DFT results

NaCl-type tin monoarsenide, pressure: 3 GPa by SCAN => calculated band gap E$_{g}$ 0.00 eV